| formula | system | functional | remark | result |
|---|---|---|---|---|
| reaction CuI* → Cu* + I* on Al/Cu-terminated η2-CuAl(001) (axes b < c < a) | - | optB88-vdW//rev-vdW-DF2 | the same calculation in rev-vdW-DF2 missed its lab check; the saddle has no imaginary mode on a rigid slab | energy barrier for the surface reaction from the adsorbed initial state 0.36 eV; ETS − E(gas-phase reactant) -2.97 eV |
| H abstraction from (CH3)3CNH2* forming CH3C(CH2)(CH3)NH2* and H* on Ru(0001) functionalized with 2.5 acac per nm² | 1.59 nm² cell, acac: acetylacetonate | RPBE//rev-vdW-DF2 | the reactant is unbound in this method, so this means little | energy barrier for the surface reaction from the adsorbed initial state 0.21 eV |
| reaction MoO(acac)2(OH)* → MoO2(acac)2* + H* on Mo(111) | acac: acetylacetonate | rev-vdW-DF2 | this method missed its lab check; close to its periodic image, so may depend on the cell's size; the barrier may be far too high, as the path may not begin at the reactant's lowest pose | energy barrier for the surface reaction from the adsorbed initial state 1.75 eV |
| elementary step Si2H6* → 2 SiH3* over Ir(111) in the presence of 3.1 coadsorbed acac ligands per nm² | 1.61 nm² cell, acac: acetylacetonate | rev-vdW-DF2 | this method missed its lab check on clean surfaces' barriers; it may split as it lands; the layer has a lower arrangement that the search missed; the layer rearranges into a higher form than its reference, and a lower one may exist; the search may have missed a lower arrangement of the layer; the path may rise further; only an estimate, as no saddle converged | energy barrier for the surface reaction from the adsorbed initial state 0.56 eV |
| HfHF* dissociation to HfH* + F* on the HfN(100) surface exposing both Hf and N | - | optB88-vdW//rev-vdW-DF2 | the same calculation in rev-vdW-DF2 missed its lab check | energy barrier for the surface reaction from the adsorbed initial state 1.50 eV |
| CoH(PF3)* dissociation to Co(PF3)* + H* on the CoSi2(110) surface exposing both Co and Si | - | RPBE//rev-vdW-DF2 | - | energy barrier for the surface reaction from the adsorbed initial state 0.05 eV |
| adsorbed AlClI3 → adsorbed AlClI2 + adsorbed I on θ-CuAl2(101) with Al/Cu termination | - | rev-vdW-DF2 | this method missed its lab check | energy barrier for the surface reaction from the adsorbed initial state 0.29 eV |
| the reaction AlH3(N(CH3)3)* → AlH3* + N(CH3)3* on Al/Ni-terminated NiAl(110) precovered with 3.0 Me-amd per nm² | 1.64 nm² cell, Me-amd: N,N'-dimethylacetamidinate | rev-vdW-DF2 | this method missed its lab check on clean surfaces' barriers; getting through the layer probably has a higher barrier | energy barrier for the surface reaction from the adsorbed initial state 0.65 eV; ETS − E(gas-phase reactant) 0.24 eV |
| reaction AlH3(N(CH3)3)* → AlH3* + N(CH3)3* on Al-terminated γ-TiAl(110) precovered with 7.3 Br per nm² | A = 1.37 nm² | RPBE//rev-vdW-DF2 | the surface itself rearranges; the layer rearranges into a lower form than its reference; an adsorbed state may be short-lived; it may split as it lands; the layer has a lower arrangement that the search missed; the barrier may be too high, as the path starts above the reactants' lowest state; the saddle has no imaginary mode on a rigid slab; counts from the reactant's rearranged layer; the top may be too high, as its layer is in a higher form than the reactant's; may include a further rebuilding of the surface | energy barrier for the surface reaction from the adsorbed initial state 1.05 eV |
| reaction Ti(N(CH3)2)Cl* → TiCl* + N(CH3)2* on N/Ti-terminated TiN(100) | - | RPBE//rev-vdW-DF2 | an earlier saddle may be higher | energy barrier for the surface reaction from the adsorbed initial state 1.67 eV |
| surface reaction CH3N(CH2)CH2_ads → CH2N(CH2)CH2_ads + H_ads on single-crystal Pt(111) | - | RPBE//rev-vdW-DF2 | - | energy barrier for the surface reaction from the adsorbed initial state 0.75 eV |
| reaction Ru(tmm)* → Ru(CH2C(CH)CH2)* + H* on Al/Ru-terminated RuAl(110) | tmm: trimethylenemethane | r2SCAN+rVV10//rev-vdW-DF2 | the same calculation in rev-vdW-DF2 missed its lab check; the slab's lower magnetic state isn't used | energy barrier for the surface reaction from the adsorbed initial state 0.29 eV |